DFT results

At the ωB97X-D3(BJ) level, the gas-phase reaction MoOF4 + Si(NH2)4 → MoO(NHSi(NH2)3)F3 + HF (second reactant: a molecular model of an amino group; surface modeled: silicon nitride) shows a Mo-F distance (reacting bond in the first reactant) of 1.84 Å, a Mo-F Mayer bond order (reacting bond in the first reactant) of 0.90, a Hirshfeld charge on the Mo in the first reactant of 1.13 e, a H-N distance (reacting bond in the second reactant) of 1.01 Å and a H-N Mayer bond order (reacting bond in the second reactant) of 0.95.